Calculated properties

With r2SCAN+rVV10, we obtain for PdP4F12 [I-43m] a heat of formation of -2.46 eV atom⁻¹.
Calculations on Cu₂CdGeTe₃S [Cm, No. 8] with r2SCAN yield a formation energy E_f of the most favorable swap defect between two different elements of 0.27 eV.
Calculations on Ni₇Al₁₆SnO₃₂ [Cm, No. 8] with r2SCAN+U yield a total magnetic moment per atom of 0.04 μ_B/atom.
Calculations on scheelite-type calcium tungstate with r2SCAN+U yield a density of 6.13 g/cm3 and a signed distance to the hull of all other phases (positive above) of -127 meV atom⁻¹. When it is measured, the density is 6.1 g/cm³ (scheelite, single crystal).
With r2SCAN, we obtain for a (100)-oriented Mg₆Pt surface [Cmcm, No. 63] a surface energy σ of 0.87 J/m^2.
With r2SCAN, we obtain for an Alᵢ center in Ni₂N (dinickel nitride) [P4/mmm, No. 123] a total magnetic moment of the cell with one extra Al atom relative to the pristine cell of 0.00 μ_B.
With r2SCAN+rVV10, we obtain for a (100)-oriented PbLaSe₃ surface [P2₁/c, No. 14] a surface energy σ of 0.19 J/m^2.
With HSE06, we obtain for Cu₂ZnSiTe₂Se₂ [C2, No. 5] a calculated E_gap of 1.39 eV.
With r2SCAN, we obtain for a (110)-oriented AgBS₂ surface [I-42d, No. 122] an ionization energy of 5.88 eV.
With r2SCANh, we obtain for ScIn24Al7N32 [P1] a calculated E_gap of 1.46 eV.
With the study of a defect (r2SCAN, against HSE06's band edges), we obtain for an Auᵢ center in Fe₃Al₂Si₃ [P-1, No. 2] a defect formation energy for a midgap Fermi level, minimized over the allowed atomic chemical potentials of 4.42 eV and an interstitial E_f at EF = Eg/2 (elemental chemical potential) of 3.50 eV.
Calculations on high-temperature trivanadium pentoxide with r2SCAN yield a heat of formation of -2.67 eV atom⁻¹. As measured, V3O5 (P2/c) has a formation enthalpy of -465 kcal/mol (298 K).